Simulation summary

At the ωB97M-V/SMD//B3LYP-D4 level, the aqueous cleavage of the Si-O bond of SiF2-O in the ring SiF2O(SiH2O)3 (a cluster model of SiO2) by F⁻ (with 3 extra explicit water molecules and 1 M etchant, via an associative route) (remark: this method missed its lab check) shows a ΔG‡ at 25 °C (maximum rise in G from the reactants or any prior minimum) of 51.4 kJ/mol, a log10 of the Eyring rate constant per bond (s⁻¹) at 25 °C and 1 M etchant of 3.8 and a dilute-limit log k at 25 °C (k = second-order Eyring rate constant per bond in M⁻¹ s⁻¹) of 6.8.
According to scalar-relativistic LDA, a two-atom system of uncharged Sb and Te in free space (lowest-energy state found, zero impact parameter, as a function of c.m. collision energy) (remark: not checked against measurements) has a minimum approach distance at an energy of 1 eV of 1.986 angstrom, a minimum approach distance at an energy of 3 eV of 1.918 angstrom, a minimum approach distance at an energy of 10 eV of 1.766 angstrom, a minimum approach distance at an energy of 30 eV of 1.547 angstrom, a minimum approach distance at an energy of 100 eV of 1.257 angstrom and a minimum approach distance at an energy of 300 eV of 1.003 angstrom.
According to r2SCAN meta-GGA, an O atom (neighbours Ga at 1.84 Å (which has 5 O), In at 2.08 Å (6 O), In at 2.14 Å (6 O)) in amorphous multicomponent oxide with In, Ga and Zn cations in a mole ratio of 3:1:1 (no defects, quench #1) (remark: not checked against measurements; a learned potential made the glass) has an O 1s binding energy shift without final-state effects, relative to the O average in the defect-free film of -0.41 eV.
According to LC-ωPBE-D3(BJ)/SMD//B3LYP-D4, peracetic acid oxidation of the Si-H bond of SiHF2-H in water (3 extra explicit H2O, [etchant] = 1 M, multistep oxidation pathway) (remark: this method missed its lab check) has a ΔG‡ at 25 °C (maximum rise in G from the reactants or any prior minimum) of 95.7 kJ/mol and a log10 of the Eyring rate constant per bond (s⁻¹) at 25 °C and 1 M etchant of -4.0.